First-principles data

Formula & Symmetry & Case & Functional & Strain normal to the (0001) plane [%] \\
\hline
Sr2SiCO6 & R32 & +2% biaxial strain in the (0001) plane & DFT-PBE & -2.607 \\
trigonal platinum dibismuthide (PtBi₂) & P31m & under biaxial strain of -1.2% in the (0001) plane & DFT-PBE & 1.420 \\
trigonal Nb₃CN₂ & P3̄m1 & under biaxial strain of +2.4% in the (0001) plane & DFT-PBEsol & -2.491 \\
hexagonal ZrCuPb & P6₃/mmc & under biaxial strain of -1.2% in the (0001) plane & DFT-PBE & 1.119 \\
C14 Laves phase TiFe₂ & P6₃/mmc & under biaxial strain of -2.4% in the (0001) plane & DFT (LDA) & 2.055 \\
trigonal ScMn₂Sb₂ & P3̄m1 & under biaxial strain of -1.2% in the (0001) plane & DFT-PBEsol & 1.493 \\
ZnS & P63mc & +0.8% biaxial strain in the (0001) plane & DFT (r2SCAN) & -0.444 \\
Ga3Al2Sb5 & R3m & +4.5% biaxial strain in the (0001) plane & DFT-PBE & -2.004 \\
hexagonal VReS₂Te₂ & P6̄m2 & under biaxial strain of -0.75% in the (0001) plane & PBE+D3(BJ) & 0.373 \\
14H-SiC & P3m1 & +1.6% biaxial strain in the (0001) plane & DFT-PBEsol & -0.345 \\
rhombohedral EuPbS₂ & R3̄m & under biaxial strain of -1.5% in the (0001) plane & DFT-PBE & 1.426 \\
trigonal PdNiAu₂Sn₄ & P3̄m1 & under biaxial strain of -1.2% in the (0001) plane & DFT-PBEsol & 1.160 \\
hexagonal RuIr & P6̄m2 & under biaxial strain of -2.4% in the (0001) plane & DFT-PBE & 1.544 \\
hexagonal ordered InSe₀.₅S₀.₅ & P6̄m2 & under biaxial strain of +0.8% in the (0001) plane & PBE+D3(BJ) & -0.559 \\
trigonal ZrSnSSe₃ & P3m1 & under biaxial strain of -2.4% in the (0001) plane & r2SCAN+D3(BJ) & 1.325 \\
ScBiAl2O6 & R3 & +1% biaxial strain in the (0001) plane & DFT-PBE & -0.582 \\
trigonal YScAlN₃ & P3m1 & under biaxial strain of +0.5% in the (0001) plane & DFT-PBEsol & -0.229 \\
hexagonal Zn₂InGaO₅ & P6₃/mmc & under biaxial strain of +4.5% in the (0001) plane & DFT-PBE & -4.088 \\
trigonal CoNiCu₂ & P3m1 & under biaxial strain of -2% in the (0001) plane & DFT-PBE & 1.274 \\
trigonal Ga₅Al₃Se₆S₂ & P3m1 & under biaxial strain of +2% in the (0001) plane & PBE+D3(BJ) & -1.140 \\
trigonal ordered In₀.₂₅Ga₀.₇₅Se & P3m1 & under biaxial strain of -0.5% in the (0001) plane & PBE+D3(BJ) & 0.313 \\
trigonal WMoS₂Se₂ & P3m1 & under biaxial strain of +1% in the (0001) plane & PBE+D3(BJ) & -0.352 \\
Mg2ZnO3 & P-3m1 & +3% biaxial strain in the (0001) plane & DFT-PBEsol & -1.592 \\
trigonal TaSiC₂ & P3m1 & under biaxial strain of +2% in the (0001) plane & DFT-PBEsol & -1.542 \\